With DFT-r2SCAN, we obtain for strontium lanthanum silicide (SrLaSi$_{2}$) (Cmcm) an elastic constant C$_{44}$ of 28.8 GPa, an elastic constant C$_{55}$ of 62.1 GPa and an elastic constant C$_{66}$ of 39.2 GPa.